- oxygen chemisorbed on a one-atom-thick molybdenum overlayer on the (110) face of tungsten at +1 percent strain: r2SCAN (our DFT code, four layers) O chemisorption energy at 1/4 ML -4.51 eV, perpendicular O–substrate stretch at θ = 1/4 ML 486 cm⁻¹
- Sn impurity occupying Si site 1 in atomic plane 1 of an amorphous Ti0.62(Si,Ge)0.38 contact to Si0.5Ge0.5 (sample 3, neighbouring atoms: 3 Ti, 2 Ge and 1 Si): HSE06 with spin–orbit coupling energy change on segregation from the bulk -0.31 eV, n-SBH change -0.114 eV
- a Σ5(310) grain boundary in Rh with Cl for its roomy atom: r2SCAN (our DFT code, on a learned potential's structure) area-specific resistance 0.761 fΩ m²
- B-doped W Σ19(116) grain boundary (interstitial site 2): r²SCAN average segregation energy per defect -3.92 eV, γ_GB 0.73 J/m2, excess volume 0.416 Å, area-specific resistance 1.215 fΩ m²
- phosphorus dopant replacing germanium at site 3 of atomic plane 5 (coordinated by 3 Ge and 1 Si) at the interface between Si0.5Ge0.5 and amorphous Ti0.50(Si,Ge)0.50, sample 9: HSE06 with spin–orbit coupling energy change on segregation from the bulk -0.34 eV, n-SBH change -0.960 eV
- a-Ti0.50Si0.50/Si (contact sample 23, dopant: B_Si, plane 4, site 1, NN: 4 Si): r2SCAN (our DFT code, on VASP's structure, k points: 4) energy change on segregation from the bulk -0.51 eV, n-SBH change 0.600 eV
- Ge migration along Si⁰–Ge–CH2 (Ge substituting for Si³⁺ and CH2 for O) at the Si(110)/SiO2 interface (model G, entry 8, Si–Si distance 2.37 Å, Si–O–Si angle 130°) under +4.0% strain: HSE06 (VASP, on a learned potential's structure, mesh: 2, spin orbit: False) net energy change on hopping -0.260 eV
- Si hopping along O-Si⁴⁺-O at a Si(001)/SiO2 interface, model B (around 1: Si-O-Si 123° and 150°) at -3.0% strain: HSE06 (VASP, on relaxed structures, cutoff ev: 550, fock grid: Normal, hybrid on mesh: True) net energy change on hopping -0.840 eV
- oxygen chemisorbed on a one-atom-thick cobalt overlayer on the (111) face of iridium at -4.8 percent strain: BEEF-vdW (Quantum ESPRESSO, free layers: 3, k points: 12, layers: 6) O adsorption energy (θ = 1/2 → 1 ML) -1.71 eV
- Se hopping along Si³⁺-O-Si⁴⁺ at a Si(110)/SiO2 interface, model B (across 26: Si-O-Si 138°): HSE migration barrier height ΔE_m 0 eV
- Σ11(332) grain boundary in Rh, second form, with C in hole 1 and S for its roomy atom and C for its tight atom: r²SCAN average segregation energy per defect -0.45 eV, γ_GB 0.8 J/m2, excess volume 0.819 Å
- Σ11(113) grain boundary in rhodium with silicon replacing the host atom at the most spacious site: LDA (VASP, on a learned potential's structure, mesh ang: 32) average segregation energy per defect -0.33 eV
- Si²⁺–O–Si⁴⁺ migration pathway for K across bridge #15 (142° angle at O) at the model A Si(001)–SiO2 interface: HSE formation energy referenced to the atom in crystalline Si -6.47 eV
- Pb moving from Si²⁺ to Si⁴⁺ across S-substituted O site 26 (159° Si-O-Si angle) at the rough interface of SiO2 on (001)-oriented Si: HSE06 (CP2K, on relaxed structures, arrangements: 3, auxiliary basis: admm-tz2p) net energy change on hopping 0.150 eV
- insertion SiHCl + H3Si–SiH2Cl → H3Si–SiHCl–SiH2Cl: MP2 (Psi4) insertion TS energy relative to isolated reactants 2.59 kJ mol⁻¹
- Si²⁺–O–Si⁴⁺ migration pathway for S across bridge #27 (149° angle at O) at the model A Si(110)–SiO2 interface: r2SCAN (CP2K, on a learned potential's structure) migration barrier height ΔE_m 1.39 eV
- O diffusion along the Si⁰–Si¹⁺–O pathway at the Si(111)/SiO2 interface (model E, entry 21, Si–Si bond length 2.38 Å, Si–O–Si bond angle 127°) under -1.5% strain: r2SCAN (VASP, on a learned potential's structure) migration barrier height ΔE_m 5.25 eV
- insertion Al(NH2) + H3C–SiH3 → H3C–Al(NH2)–SiH3: MP2 (Psi4, basis: jun-cc-pV(Q+d)Z) Δ_rE -100.54 kJ mol⁻¹
- insertion SiH(NH2) + H3Si–SH → H3Si–SiH(NH2)–SH: HSE06 (Psi4) insertion TS energy relative to isolated reactants 14.25 kJ mol⁻¹
- a-Ti0.50Si0.50/Si (wide contact sample 1, dopant: S_Si, plane 5, site 8, NN: 4 Si): r²SCAN volume change on adding the dopant -0.411 Å^3, energy change remaining after removal of the dopant 0.00060 eV, absolute residual volume change after dopant removal 0.21 Å^3
- oxygen chemisorbed on a one-atom-thick iridium overlayer on the (111) face of rhodium at +2 percent strain: the mean of r2SCAN and BEEF-vdW O chemisorption energy at 1/4 ML -1.73 eV, energy change ΔE for reversing the order of the top two layers beneath an oxygen adlayer -0.24 eV per atom
- a-Hf0.50Si0.50/Si (contact sample 1, dopant: B_Si, plane 2, site 2, NN: 4 Si): r²SCAN volume change on adding the dopant -10.4 Å^3, energy change remaining after removal of the dopant 0.00036 eV, absolute residual volume change after dopant removal 0.077 Å^3
- (11-23) grain boundary in Ru with interstitial O at site 2: r²SCAN average segregation energy per defect -1.88 eV, excess volume 0.436 Å
- oxygen on Ir(111), after 100 L of O2 at 300 K: kinetic Monte Carlo on BEEF-vdW (Quantum ESPRESSO) O coverage 0.55 ML
- Rh Σ13(134) GB + P_i (site 1): r²SCAN excess volume 0.529 Å, area-specific resistance 0.497 fΩ m²
- oxygen on a monolayer of Ir on Pt on Pd(111) at +4% strain: the mean of r2SCAN and BEEF-vdW O chemisorption energy at 1/4 ML -2.56 eV, differential adsorption energy of oxygen on going from 1/4 to 1/2 monolayer -1.73 eV, O adsorption energy (θ = 1/2 → 1 ML) -1.30 eV, adsorbate-induced work function change at 1/4 ML -0.05 eV, perpendicular O–substrate stretch at θ = 1/4 ML 379 cm⁻¹, energy change ΔE for reversing the order of the top two layers beneath an oxygen adlayer 0.21 eV per atom
- oxygen chemisorbed on a one-atom-thick ruthenium overlayer on the (111) face of iridium at +7.5 percent strain: BEEF-vdW (VASP, free layers: 3, k points: 12, layers: 6, spin orbit: False) O chemisorption energy at 1/4 ML -3.13 eV, perpendicular O–substrate stretch at θ = 1/4 ML 388 cm⁻¹
- oxygen adsorbed on Pt(111) strained by +2%: BEEF-vdW (Quantum ESPRESSO, free layers: 2, k points: 12, layers: 4) O adsorption energy (θ = 1/2 → 1 ML) 0.26 eV
- Σ5(210) GB in Cu with interstitial S at site 1: r2SCAN (VASP, on a learned potential's structure, cutoff ev: 450, mesh ang: 32) average segregation energy per defect -1.20 eV, γ_GB -0.33 J/m2
- Se substituting for Si in atomic plane 3 of the interface between amorphous Ti0.33(Si,Ge)0.67 and Si0.5Ge0.5 (site 2, coordinated by 1 Ge and 3 Si, sample 4): r2SCAN (our DFT code, on VASP's structure, k points: 4) energy change on segregation from the bulk -1.00 eV, n-SBH change -0.160 eV
- Σ27(115) iridium grain boundary with interstitially co-segregated phosphorus (position 1) and hydrogen (position 3): r²SCAN average segregation energy per defect -1.93 eV, γ_GB 0.0600 J/m2, excess volume 0.711 Å, area-specific resistance 0.591 fΩ m²
- a Σ27(115) grain boundary in Cu with its tight atom taken out, in a 2-fold cell: LDA (CP2K, on a learned potential's structure, mesh ang: 28, transmission mesh ang: 130) area-specific resistance 0.122 fΩ m²